Simulation summary

TaZn₈ (110) (I4/mmm, #139), thickness t = 11.6 Å by DFT (r2SCAN) => average nearest-neighbor distance ⟨d_NN⟩ 2.654 Å, vertical distance between the film's topmost and bottommost nuclei 9.833 Å, minimum nearest-neighbour distance 2.613 Å
N₂SI₂ (P2₁/c, #14), atomically thin sheet, layer number N = 1 by r2SCAN+D3(BJ) => average nearest-neighbor distance ⟨d_NN⟩ 1.753 Å, thickness excluding van der Waals radii 0.026 Å, a-axis length 12.68 Å, unit-cell parameter b 12.68 Å